Computed values

a shorted capacitor of polar (Pca21) HfO2 (111) between Ru(0001) electrodes, 6 cation planes thick, hcp Ru strained to fit the film, abrupt single-domain model, polarization counted from cubic fluorite, with 1/2 O added for each outermost cation at its top interface, polarized away from the top interface, at the interface that the polarization points away from
functional: r²SCAN+rVV10
remark: not checked against measurements
N_contacts/A for O(film)–Ru(electrode): 22.3 per nm²
d_min(O_film–Ru_electrode): 1.99 Å
average O–Ru contact length (O in the film, Ru in the electrode): 2.15 Å
N_contacts/A for Hf(film)–Ru(electrode): 24.5 per nm²
d_min(Hf_film–Ru_electrode): 3.14 Å
average Hf–Ru contact length (Hf in the film, Ru in the electrode): 3.57 Å